Calculated properties

| Formula | Space group | Case | Theory | Remark | Result |
|---|---|---|---|---|---|
| first transition state in the aqueous cleavage of the Si-Sb bond of SiH2(OH)-SbH2 (a cluster model of antimony-doped silicon) by HF2⁻ with NH4⁺ | - | 3 further explicit waters, etchant at 1 mol/L, its parts already together, associative path; at this point: Si-F forms | B3LYP-D4/C-PCM | - | silicon–antimony separation along the bond to the leaving group 2.595 angstrom; imag. freq. (abs. value) 54 1/cm; forming Si–F bond distance 2.388 angstrom; angle between the forming bond and the leaving-group bond 80 degrees |
| θ-Al2O3 | C2/m, #12 | O vacancy neighboring a substitutional N impurity at the O site (V_O–N_O), in the lowest-energy configuration along its migration path | PBEsol | a rival form or path lies close; not checked against measurements | min eig(Pij), elastic dipole tensor, q = -1, EF − E_VBM = 0 (positive for expansion) -1.8 eV; middle of the three eigenvalues of the elastic dipole P, charge state q = -1, Fermi level pinned at the VBM, P > 0 for expansion 1.3 eV; largest elastic dipole eigenvalue at charge -1, Fermi energy at the valence-band maximum (positive if the lattice expands) 4.8 eV |
| AlN | - | substitutional Ca impurity at the Al site neighboring a substitutional Ca impurity at the Al site (Ca_Al–Ca_Al), charge 0, spin 1, about C1 symmetry, nucleus: Al with 4 N at 1.86 to 1.90 Å, 3.81 Å from the atom with the most spin | DD-PBE0 on HSE06 geometries | - | e²qQ/h of ²⁷Al 6.15 MHz; spin density integrated over the atom's Voronoi cell -0.004 electrons |
| a (111) superlattice of perovskite BaTiO3 and CaTiO3 | - | 1 and 1 cation planes in turn, stress-free | LDA | not checked against measurements | ΔEf w.r.t. 0.5 BaTiO3 + 0.5 CaTiO3 (both perovskite) 224.3 meV per formula unit |
| ZrN | Fm-3m, #225 | interstitial Be atom (Be_i) | PBEsol on r2SCAN geometries | not checked against measurements | dissolution energy of Be, referenced to bulk Be 4.44 eV |
| Si | - | interstitial Fe atom neighboring a substitutional Ga dopant (Fe_i–Ga_Si), minimum-energy configuration at every charge state | r2SCAN | - | relaxation volume for q = +1, EF at the VBM 7.3 Å^3; charge-state +1 relaxation volume, Fermi level pinned to the conduction band edge 4.5 Å^3; lower bound over defect orientations of the formation energy change per unit tensile biaxial strain in the (001) plane, charge +1, Fermi level at VBM -57 meV/%; biaxial strain coefficient of the defect formation energy ((001) plane, tensile positive), highest value over all orientations, charge state +1, Fermi energy at the valence-band edge -54 meV/%; lowest slope of formation energy vs. tensile strain among defect orientations, uniaxial stress along [110], charge +1, Fermi level at the valence band maximum -38 meV/%; max. dE_f/dε over orientations (uniaxial stress ∥ [110], tensile ε > 0, q = +1, EF = E_VBM) -12 meV/% |
| wurtzite GaN | P63mc | Fe on Ga's site next to P on N's site, charge 0, spin 5/2, about C3v symmetry, nucleus: Ga with 4 N at 1.96 to 1.97 Å, 5.54 Å from the atom with the most spin | PBEsol on HSE06 geometries | the isotropic part lacks core polarization | ⁶⁹Ga isotropic hyperfine coupling -2.83 MHz; b(⁶⁹Ga) (axial hf term, A∥ = a + 2b) 0.17 MHz |
| bare Ta(110) surface | - | ordered monolayer of the phosphonic acid C11H23O3P (R-PO(OH)2 → RPO3H* + ½ H2, R = undec-10-enyl), 3.72 molecules per square nanometre, with 2 in the computational cell | r2SCAN+rVV10 on rev-vdW-DF2 geometries | not checked against measurements | monolayer formation energy per molecule from the uncoated substrate and the vapor (negative values favorable) -4.21 eV; work function of the surface without the monolayer 5.00 eV |
| amorphous In2O3 | - | In atom (with a share of the trapped electrons; neighbours O at 2.15, 2.20, 2.20, 2.27 and 2.37 Å; nearest metal In at 2.82 Å; 2.1 Å from the defect) at an O vacancy with one H 2.6 Å away (charge -1; as H on metal; the missing O was bonded to 4 In; the metals nearest to the vacant site are In at 1.8 Å, In at 2.1 Å, In at 2.3 Å, In at 3.0 Å and In at 3.9 Å) | LAK on r2SCAN geometries | such values missed their lab check, which had only other elements; a learned potential made the glass; it may ionize in a larger cell; metals trap two of the electrons, and in HSE06 such forms are almost never as stable as charge +1; the sign means little, as η is near 1 | ¹¹⁵In quadrupolar coupling constant C_Q -90 MHz; quadrupolar asymmetry 0.86 |
| a-InGaZnO (In:Ga:Zn = 1:1:4) | - | O atom (bonded to 1 Ga and 3 Zn; 3.81 Å from the defect) at interstitial H (charge -1; as H on metal; nearest metals Zn at 1.8 Å, Ga at 1.8 Å, Zn at 2.2 Å, Zn at 2.5 Å and Zn at 2.7 Å) | LAK on r2SCAN geometries | such values missed their lab check; a learned potential made the glass; usually not the lowest form at this charge | ¹⁷O quadrupolar coupling constant C_Q -1.94 MHz |
| amorphous Ga-Zn-O with Ga:Zn = 5:1 | - | Ga atom (bonded to 4 O; 3.69 Å from the defect) at interstitial H (charge +1; as a hydroxyl; nearest metals Ga at 2.4 Å, Zn at 2.5 Å, Zn at 2.5 Å, Ga at 2.6 Å and Ga at 2.8 Å) | HSE06 on r2SCAN geometries | such values missed their lab check; a learned potential made the glass; the sign means little, as η is near 1 | ⁷¹Ga quadrupole coupling C_Q (eQV_zz/h) 13.1 MHz |
| zinc-blende InP | F-43m | S on P's site next to interstitial H, charge 0, C3v symmetry, local vibrational mode: the 2nd highest of 4 found about its light atoms, a bend or wag of H across its bond to In, 2-fold degenerate | RPBE at r2SCAN's lattice | the structure may be metastable in r2SCAN | ω_harm (64-site cell, 1 k-point) 705 1/cm |
| amorphous Ga-Zn oxide (Ga:Zn = 1:5) | - | O atom (bonded to 4 Zn; 3.67 Å from the defect) at interstitial H (charge -1; as H on metal; nearest metals Zn at 1.6 Å, Zn at 1.8 Å, Zn at 3.1 Å, Zn at 3.2 Å and Ga at 3.3 Å) | r2SCAN | not checked against measurements; a learned potential made the glass; usually not the lowest form at this charge; without the cell's charged background, about 0.2 eV higher per unit of positive charge; with the core hole its sign may differ | initial-state chemical shift of the O 1s binding energy from its mean in the defect-free film -0.28 eV; initial-state O 1s core-level binding energy shift relative to the same atom in the defect-free structure -0.01 eV |
| H-adatom-decorated Mn_Mo in isolated 1L 2H-MoSe2 | - | - | rev-vdW-DF2 | the same atoms are lower as another defect; not checked against measurements | binding energy of the complex (neutral pair from neutral constituents, positive means attraction) 0.89 eV |
| am-HfO2 with a surface F concentration of 6.7 at./nm² | - | Si atom (bonded to 3 C and Cl) of intact adsorbed SiMe3Cl, at a coverage of 0.84/nm² | r2SCAN on r2SCAN+rVV10 geometries | one small patch, and a learned potential made the glass; the surface is metastable, as it has a lower form | net Bader charge of the silicon atom in the ground state 2.79 e; Bader charge of Si with the core hole (hole charge included) 1.86 e; change in adsorbate Bader electron population from the ground state to the core-hole state (overestimates electron transfer) 0.08 |
| antipolar o-HfO2 (Pbca) with 12.5% La cation substitution compensated by 3.12% vacancies on the O sublattice | - | epitaxially strained to the (001) plane of the polar phase at -2% biaxial strain, in its own lowest-energy orientation, single Hf28La4O62 SQS | LDA | not checked against measurements | short lattice constant of the pseudocubic cell 4.948 angstrom; intermediate pseudocubic lattice parameter 5.107 angstrom; longest cell edge in the pseudocubic setting 5.249 angstrom |
| hydrogen-terminated germanium (111) with one Ge-H bond per top-layer atom | - | etch step (*Ge)SiH3 + HF(g) + H2O(g) → *GeH + H2O(g) + SiH3F(g) (HF breaking the last Si-Ge back bond, with H2O as the proton's relay), 1.25 nm² slab model | transition-state theory on HSE06-D3(BJ)//r2SCAN+rVV10 | r2SCAN+rVV10 missed its lab check on barriers | log10 k (k in s⁻¹, reaction from the adsorbed state, 25 °C) -7.9; log10 k (k in s⁻¹, reaction from the adsorbed state, 250 °C) -0.4; log10 k (k in s⁻¹, reaction from the adsorbed state, 600 °C) 3.6 |
| zincblende CdS | F-43m, #216 | substitutional Pt impurity at the Cd site (Pt_Cd) | r2SCAN | - | Bader charge on Pt for defect charge state q = 0 0.33 e; Bader charge on Pt for defect charge state q = -1 0.08 e |
| Sn-doped tetragonal HfO2 (P42/nmc) with 6.25% of the cation sites substituted | - | epitaxially strained to the (001) plane of the polar phase at 0% biaxial strain, in its own lowest-energy orientation, single Hf30Sn2O64 SQS | r2SCAN | not checked against measurements; the tetragonal cell is distorted, and is tetragonal only on average | one third of the trace of the optical dielectric tensor 4.66 |
| β-Si3N4 | P6_3/m, #176 | substitutional Ge impurity at the Si site neighboring a substitutional Ge impurity at the Si site (Ge_Si–Ge_Si), spin state with total moment 1 μB for defect charge -1 and 0 μB for defect charge -2, metastable form of the defect at charge -2 | HSE06 | one charge is never the lowest (negative U); such values missed their lab check | emission linewidth at 0 K for hole capture by the -2 charge state 0.65 eV |
| 2H-MoS2 | - | interstitial H atom (H_i), net magnetization 1 μB (q = 0), 0 μB (q = -1) | DD-r2SCAN | - | transition level ε(0/−) measured from the VBM 1.12 eV; transition level ε(0/−) measured down from the CBM 0.25 eV |
| a-InGaZnO (In:Ga:Zn = 2:1:1) | - | In atom (bonded to 5 O; 3.11 Å from the defect) at an O vacancy with one H 2.6 Å away (charge -1; as H on metal; the missing O was bonded to 3 In; the metals nearest to the vacant site are In at 1.7 Å, In at 1.8 Å, In at 2.3 Å, In at 3.1 Å and Ga at 3.4 Å) | HSE06 on r2SCAN geometries | such values missed their lab check, which had only other elements; a learned potential made the glass; it may ionize in a larger cell; metals trap two of the electrons, and in HSE06 such forms are almost never as stable as charge +1; the sign means little, as η is near 1 | ¹¹⁵In quadrupolar coupling constant C_Q -197 MHz |
| Mo_Si at the coincidence interface of tetragonal MoSi2(110) with TiN(001) | - | antisite substitution at the most compressed Si site, one antisite atom every 1.06 nm², surface cells coinciding 6:12, rotation angle 1.7°, TiN strained 2.7%/-3.8% | r2SCAN | not checked against measurements; an idealized interface, with no sites tried inside the TiN | ΔE_seg from a substitutional site in bulk MoSi2 (negative = attractive) -0.64 eV |
| NiCl2(10-14) | - | ligand transfer Cl* + Zn(CH3)2 → CH3* + ZnCl(CH3), which hands CH3 to a top Ni atom (originally bonded to 5 Cl), 1.44 nm² cell | r2SCAN+rVV10 | this method missed its lab check on barriers; a lower path may exist; its electronic state is in doubt; no saddle was found; the product has a lower form | activation energy from the adsorbed state 1.98 eV; overall energy barrier, desorption included (largest energy rise from any state to any later state) 1.98 eV |
| amorphous In-Ga-O with In:Ga = 3:1 | - | O atom (neighbours Ga at 1.86 Å (which has 4 O), In at 2.07 Å (6 O), In at 2.09 Å (6 O); 2.92 Å from the defect) at an O vacancy (charge +2; the missing O was bonded to 4 In; nearest metals In at 2.5 Å, In at 2.6 Å, In at 2.7 Å, In at 2.8 Å and Ga at 2.9 Å) | LAK on r2SCAN geometries | such values missed their lab check; a learned potential made the glass | ¹⁷O quadrupolar coupling constant C_Q 4.35 MHz; quadrupolar asymmetry 0.39 |
| α-cristobalite SiO2(101) with 4.9 single silanols per nm² | - | band of the Ru-C stretch of CH bonded to two C and Ru (one mode per cell) at the reacting site before the step O-Ru(C5H5)* + H2O → O-Ru(OH)* + CpH (earlier: RuCp2 binds at O-H and loses Cp as CpH), 1.6 nm² cell | r2SCAN+rVV10 | - | mean length of the bonds involved in the stretch 2.084 angstrom; axial component of the bond's Cartesian interatomic force constant 9.8 eV/Å² |
| a-InGaZnO (In:Ga:Zn = 3:1:2) | - | Zn atom (bonded to 5 O; 3.28 Å from the defect) at an O vacancy (charge +2; the missing O was bonded to 2 In and 1 Zn; nearest metals Zn at 2.2 Å, In at 2.6 Å, In at 2.6 Å, Zn at 2.9 Å and In at 3.1 Å) | r2SCAN | not checked against measurements; a learned potential made the glass; without the cell's charged background, about 0.2 eV higher per unit of positive charge; with the core hole its sign may differ | initial-state chemical shift of the Zn 1s binding energy from its mean in the defect-free film -0.11 eV; initial-state Zn 1s core-level binding energy shift relative to the same atom in the defect-free structure 0.24 eV |
| 4H-SiC | P63mc | interstitial Si, 4H polytype, charge +1, spin 1/2, about C1 symmetry, nucleus: C with 4 Si at 1.87 to 1.90 Å, 6.64 Å from the atom with the most spin | PBEsol on HSE06 geometries | this charge is never the stable one; probably depends on the cell's size; sensitive to the k-mesh; rough, as it's sensitive to the k-mesh | ¹³C Fermi contact term a 28.3 MHz; dipolar part of the ¹³C hyperfine interaction, (A∥ − A_iso)/2 -0.27 MHz |
| single interstitial Ru atom in a-TiSi2O6 | - | q = -1, midgap Fermi level, mean over the most stable site in each supercell | r2SCAN | not checked against measurements; a learned potential made the glass | heat of solution relative to bulk Ru 5.17 eV; solution energy (atomic Ru reference) -1.11 eV |
| gaseous Mn(OH)(Me-amd) | - | name: (N,N'-dimethylacetamidinato)(hydroxo)manganese | G0W0@ωB97X-D3(BJ)//ωB97X-D3(BJ) | not checked against measurements | ionization energy of occupied level 19, counted from the highest, degenerate levels grouped 14.4 eV; ionization energy of occupied level 20, counted from the highest, degenerate levels grouped 14.8 eV; ionization energy of occupied level 21, counted from the highest, degenerate levels grouped 14.9 eV; ionization energy of occupied level 22, counted from the highest, degenerate levels grouped 15.3 eV; ionization energy of occupied level 23, counted from the highest, degenerate levels grouped 15.7 eV; ionization energy of occupied level 24, counted from the highest, degenerate levels grouped 16.3 eV |
| six-coordinate site of α-AlF3(01-12) | - | ligand transfer F* + BCl3 → Cl* + BFCl2, which hands Cl to a top Al atom (originally bonded to 6 F), A = 1.92 nm² per surface cell | rev-vdW-DF2//r2SCAN+rVV10 | r2SCAN+rVV10 missed its lab check on barriers; a lower path may exist; a more strongly bound state lies off this path | overall energy barrier, desorption included (largest energy rise from any state to any later state) 0.78 eV |
| Ni3Si | Pm-3m | Mg on Ni's site, rich limits set by the pure elements or spontaneous vacancies, ignoring other compounds | PBEsol on r2SCAN geometries | not checked against measurements | defect formation energy of dissolved Mg, Ni-rich chemical potentials, bulk Mg reference 0.94 eV; defect formation energy of dissolved Mg, Si-rich chemical potentials, bulk Mg reference 0.24 eV |